First-principles data

Crystal & Symmetry & Case & Theory & Remark & Result \\
\hline
MgCdAl$_4$O$_8$ & F$\bar{4}$3m, #216 & - & HSE06 hybrid DFT & - & calculated band gap 5.4 eV \\
PtAu2 & P-3m1 & - & HSE06 hybrid DFT & - & density of states within about 0.2 eV of the Fermi level 0.322 states/eV per atom; mean Fermi velocity 10.39 10⁵ m/s \\
Pb$_4$CdS$_4$Se & R3m, #160 & - & DFT (PBEsol) & without LO-TO splitting & highest zone-center phonon frequency 237 cm-1 \\
Ga4Al2As3P3 & P3m1 & - & r2SCAN meta-GGA & - & volume 22 Å³/atom \\
TiRu$_2$Ge & Fm$\bar{3}$m, #225 & - & PET-OMAD-S (machine-learned potential) & without LO-TO splitting & highest zone-center phonon frequency 247 cm-1 \\
LaAuZn$_2$ & R3m, #160 & - & MACE-MPA-0 (machine-learned potential) & - & volume 22 Å³/atom \\
NaKBr2 & Fm-3m & - & LAK & - & formation energy -1.9 eV/atom \\
MoPdSe$_4$ & P2$_1$/c, #14 & - & SevenNet-l3i5 (machine-learned potential) & - & elastic Debye temperature 228.6 K \\
MoNb$_5$N$_6$ & P$\bar{6}$2m, #189 & - & HSEsol & - & calculated band gap 0.0 eV \\
ZrTiSi$_2$ & P2$_1$/m, #11 & - & PET-OMat-S (machine-learned potential) & - & volume 16 Å³/atom \\
Ag$_2$AsS$_3$ & Imm2, #44 & - & DFT (PBEsol) & - & shear modulus (Hill average) 14.00 GPa; Young's modulus (Hill average) 38.80 GPa; Poisson's ratio (Hill average) 0.386; longitudinal speed of sound in a polycrystal 3.891 km/s; transverse speed of sound in a polycrystal 1.677 km/s; elastic Debye temperature 202.8 K \\
Ba$_3$Al$_2$MoO$_9$ & P$\bar{3}$m1, #164 & at 6 GPa & DFT (PBEsol) & - & lowest optical phonon at the zone centre (negative if imaginary) 123.3 cm⁻¹ \\
Cs2Zn3Zr2S8 & P-1 & - & DFT (PBEsol) & - & volume 26 Å³/atom \\
BaAuInGe$_2$ & I$\bar{4}$m2, #119 & on the lattice of BaAuAgGe2 & r2SCAN meta-GGA & - & density of states within about 0.2 eV of the Fermi level 0.225 states/eV per atom; Drude plasma energy (mean over directions) 3.990 eV; Drude plasma energy (in the basal plane) 4.183 eV; Drude plasma energy (along c) 3.571 eV; resistivity times mean free path, ρλ (mean over directions) 26.70 10⁻¹⁶ Ω m²; resistivity times mean free path, ρλ (in the basal plane) 24.52 10⁻¹⁶ Ω m² \\
Mn3HgTe4 & Pm & - & r²SCAN+rVV10 & not the ground state & calculated band gap 0.2 eV \\
YNi$_3$ZnAl & P2/m, #10 & - & DFT (PBEsol) & - & volume 14 Å³/atom \\
MgTiPtPd & F$\bar{4}$3m, #216 & - & DFT-LDA & - & density of states within about 0.2 eV of the Fermi level 0.816 states/eV per atom; mean Fermi velocity 3.557 10⁵ m/s \\
CsAgAsCl$_6$ & C2, #5 & - & r²SCAN+SOC & doubtful: the average over energy may be far from the value at the Fermi level itself, and can even change the other way & density of states within about 0.2 eV of the Fermi level 0.580 states/eV per atom \\
TaRh$_2$Ni & P4/mmm, #123 & - & OFR2 & doubtful: it includes the strain energy of another functional's geometry & formation energy -0.5 eV/atom \\
GaAlNP & P$\bar{4}$m2, #115 & - & DFT-LDA & - & density of states within about 0.2 eV of the Fermi level 0.092 states/eV per atom \\
TiMoWAl & P4mm, #99 & - & DFT (PBEsol) & - & density of states within about 0.2 eV of the Fermi level 0.573 states/eV per atom; mean Fermi velocity 2.912 10⁵ m/s; shear modulus (Hill average) 96.09 GPa; Young's modulus (Hill average) 247.0 GPa; elastic constant C11 312.4 GPa; elastic constant C12 144.5 GPa \\
NbV3CN3 & P3m1 & - & DFT (PBEsol) & - & volume 9 Å³/atom \\
CoAlGe & P4/nmm & +1% biaxial strain in the (110) plane & PBEsol+DMFT & - & largest lasting moment of a d shell in the paramagnet 0.270 μB; largest instantaneous moment of a d shell 1.359 μB; mass enhancement of the quasiparticles 1.460 \\
PtAg$_3$Zn$_4$ & P4/mmm, #123 & - & r2SCAN meta-GGA & - & volume 15 Å³/atom \\
IrRhAl4 & C2/m & - & MACE-MPA-0 (machine-learned potential) & without LO-TO splitting & highest zone-center phonon frequency 418 cm-1 \\
Be$_3$ZnSe$_4$ & P$\bar{4}$3m, #215 & at 7.5 GPa & GFN1-xTB (tight binding) & - & lowest optical phonon at the zone centre (negative if imaginary) 111.2 cm⁻¹ \\
MgCd$_2$S$_3$ & Immm, #71 & - & HSE06 hybrid DFT & - & formation energy -0.9 eV/atom \\
GeSi$_5$N$_8$ & F$\bar{4}$3m, #216 & -0.8% uniaxial strain along [111] & r2SCAN meta-GGA & - & calculated band gap 4.0 eV \\
TaWSi$_2$C$_4$ & P3m1, #156 & - & PET-OMAD-S (machine-learned potential) & - & lowest optical phonon at the zone centre (negative if imaginary) 80.32 cm⁻¹ \\
frohbergite (iron ditelluride) & - & at 3 GPa & r2SCAN meta-GGA & - & elastic Debye temperature 384.5 K \\
RbYIn2I6 & R3 & - & PET-MAD-S 1.6 (machine-learned potential) & - & bulk modulus 10 GPa \\
SrPbO2 & P4mm & - & DFT (PBEsol) & doubtful: it includes the strain energy of another functional's geometry & energy of mixing from PbO and SrO in the P4/nmm structure -9.555 meV/atom \\